Computed values

## Q³ α-cristobalite SiO₂(101) surface (4.9 SiOH nm⁻²), band of the torsion of OH bonded to Mo (mixed with the motion of the slab's own bonds; one mode per cell) at the reacting site after the step O-MoCl4* + H2O → O-MoCl3(OH)* + HCl (earlier: MoCl5 binds at O-H and loses Cl as HCl), 1.6 nm² cell
GGA-PBEsol results
remark: such values missed their lab check in r2SCAN+rVV10; the product may have lower forms; less sure, as it couples to atoms that were held
harmonic wavenumber: 849 cm-1